DFT results

| formula | symmetry | case | functional | result |
|---|---|---|---|---|
| VCo3Al2 | P4/mmm | - | SevenNet-0 (machine-learned potential) | second-order elastic constant C44 96.58 GPa; Poisson's ratio νH in the Hill approximation 0.361; polycrystalline P-wave velocity 6.412 km/s; transverse acoustic velocity vT in polycrystalline form 2.992 km/s; Debye temperature (elastic) 440.6 K |
| TiNbSnC | P-6m2 | - | MS2 | volume 15.0 Å^3/atom |
| Rb2AuCuTe2 | P-6m2 | using the K2AuCuTe2 cell parameters | r²SCAN | mean nearest-neighbour (NN) spacing 2.979 angstrom; average distance from the Rb site to its 12 nearest neighbors 3.632 angstrom |
| Sr2ZnCdO2Se2 | Cm | - | HSE | conduction-band effective mass 0.24 mₑ |